Relaxed structures from a DFT study of N at the Σ9 (111)/(-1-15)[1-10] asymmetric tilt grain boundary in fcc Cu

They can include metastable forms and reference structures, such as a clean host or a free molecule. Learned potentials proposed many of the starting structures, and made any amorphous part.

A bicrystal and its third vector (Cu72N), relaxed in r2SCAN:
73
Lattice="2.5284 0 0 0 13.1378 -0.0001 0.0001 6.1467 25.1994" pbc="T T T"
Cu 1.899 10.555 0.313
Cu 0.635 3.931 0.64
Cu 0.635 12.759 0.704
Cu 1.9 1.813 0.772
Cu 1.9 6.142 0.808
Cu 0.635 8.412 0.752
Cu 0.635 9.907 2.641
Cu 1.9 12.04 2.71
Cu 0.636 1.093 2.788
Cu 1.9 3.291 2.78
Cu 0.635 5.446 2.821
Cu 1.899 7.671 2.788
Cu 0.636 2.564 4.849
Cu 0.635 6.937 4.837
Cu 1.9 9.15 4.761
Cu 0.636 11.327 4.766
Cu 1.9 13.513 4.809
Cu 1.9 4.74 4.883
Cu 0.636 8.405 6.847
Cu 1.9 10.588 6.828
Cu 0.636 12.793 6.837
Cu 1.9 1.836 6.907
Cu 1.9 6.213 6.912
Cu 0.636 4.015 6.952
Cu 1.9 12.051 8.839
Cu 1.9 7.7 8.935
Cu 0.636 9.841 8.911
Cu 1.9 3.271 9.031
Cu 0.635 5.5 8.985
Cu 0.635 14.247 8.962
Cu 0.635 11.321 10.839
Cu 1.899 4.783 11.026
Cu 0.635 7.087 10.991
Cu 1.899 13.443 10.959
Cu 1.9 9.247 11.122
Cu 0.635 15.546 11.196
N 0.634 3.914 12.399
Cu 1.899 11.817 12.845
Cu 0.635 5.768 13.014
Cu 1.899 7.893 13.154
Cu 1.898 14.289 13.26
Cu 1.899 3.63 13.925
Cu 0.635 9.978 13.89
Cu 0.635 12.658 14.757
Cu 1.899 6.163 15.046
Cu 0.634 15.065 15.354
Cu 1.899 8.526 15.536
Cu 1.899 10.914 16.01
Cu 0.635 4.311 16.074
Cu 1.899 13.374 16.79
Cu 0.635 6.883 17.033
Cu 1.899 15.778 17.449
Cu 0.635 9.276 17.572
Cu 1.899 5.073 18.128
Cu 0.635 11.654 18.106
Cu 0.635 14.115 18.851
Cu 1.899 7.616 19.089
Cu 0.635 16.532 19.504
Cu 1.899 9.989 19.633
Cu 1.899 12.397 20.134
Cu 0.635 5.785 20.16
Cu 1.899 14.905 20.922
Cu 0.635 8.379 21.238
Cu 1.899 17.231 21.604
Cu 0.635 10.773 21.653
Cu 1.899 6.469 22.142
Cu 0.635 13.18 22.084
Cu 0.635 15.647 23.155
Cu 1.899 9.446 23.458
Cu 0.635 18.019 23.664
Cu 0.635 11.579 23.943
Cu 0.635 7.386 23.976
Cu 1.899 13.751 24.055
